DD-r²SCANH gives rhombohedral Ho3ScO6 in R-3 (remark: 4f levels left out) a DD-r2SCANH minimum direct gap minus fundamental gap of 0.00 eV.
DD-r²SCANH with spin-orbit coupling gives wurtzite ZnTe in P63mc a DD-r2SCANH minimum direct gap minus fundamental gap of 0.00 eV.
DD-r²SCANH with spin-orbit coupling predicts that orthorhombic Ag3AsSe4 in Pmn21 has a DD-r2SCANH minimum direct gap minus fundamental gap of 0.00 eV.
DD-r²SCANH with spin-orbit coupling gives scheelite-type HfSiO4 a DD-r2SCANH minimum direct gap minus fundamental gap of 0.15 eV.